Simulation summary

compound & space group & system & method & enthalpy relative to the P42/mnm phase [meV atom⁻¹] \\
\hline
CSe₂ & Pbcn & at 4 GPa & r2SCAN+rVV10 & -22.02 \\